* La2CN3Cl (Cmmm), sulfur dopant on a chlorine site (S_Cl), 1 out of 4: PBEsol calculated maximum gap around the Fermi energy 1.904 eV, calculated ε(lowest unoccupied) − ε(highest occupied) 0.000 eV
* tetragonal yttrium dicarbide, silicon dopant on a carbon site (Si_C), 1 out of 16: r2SCAN density of states N(E) averaged over approximately EF ± 0.4 eV 0.257 states/eV per atom
* MoCr(1 1 1) surface (Fd-3m), film 13.8 angstroms in thickness: WC (remark: doubtful: it includes the strain energy of another functional's geometry) surface energy per unit area 3.50 J m⁻²
* Sc4InBiN2 (Amm2): PBEsol density of states N(E) averaged over approximately EF ± 0.4 eV 0.478 states/eV per atom
* argutite (germanium dioxide): HSE06 median energy of optical transitions 12.83 eV
* La4AgZn2Al (R-3m): PET-MAD-S 1.6 (machine-learned potential) compression modulus 48 GPa
* Sc4BiSb2 (I-42d), cadmium dopant on an antimony site (Cd_Sb), 1 out of 8: OFR2 (remark: doubtful: it includes the strain energy of another functional's geometry) substitutional energy 1.96 eV
* InGaAl3Sb5(0 1 0) surface (Cm), film 6.6 angstroms in thickness: HSE06 calculated minimum direct energy gap 0.830 eV
* Cu2InAlS4 (I-42m), (100) surface, 5.4 Å film: WC electron affinity χ 3.64 eV
* W4Pt5Cu(1 1 0) surface (P4/mmm), film 7.7 angstroms in thickness: r2SCAN E_vac − EF 4.87 eV
* Mg3Zr2Ga3 (Pmmm), neutral Mg vacancy (site 2 of 3), 32-atom cell: v2-sregTM density of states N(E) averaged over approximately EF ± 0.4 eV 0.373 states/eV per atom
* PbB2Se4 (I422), (100) surface, 7.4 Å film: TASK valence band maximum below the vacuum level 5.82 eV
* Ba3Sn2O7 (P2/m), K substituting for Ba (8-fold site), 1 in 6: PBEsol (remark: doubtful: it relaxed to a cell whose proportions differ from the given one's by over 8%) cell spin magnetic moment 1 μ_B, highest spin magnetic moment among all atomic sites 0.206 μ_B
* Nb2Ru3Al (P4/mmm): WC (remark: doubtful: it includes the strain energy of another functional's geometry) formation energy from the elements -0.44 eV per atom
* Co2B (I4/mcm), Zr substituting for Co, 1 in 16: HSE06 density of states N(E) averaged over approximately EF ± 0.4 eV 0.213 states/eV per atom, spin polarisation of the electronic states near the Fermi level 20.00 %, cell spin magnetic moment 21 μ_B, highest spin magnetic moment among all atomic sites 1.855 μ_B
* Cs2CoSeSF (P3m1): r²SCAN+rVV10 calculated energy band gap 1.23 eV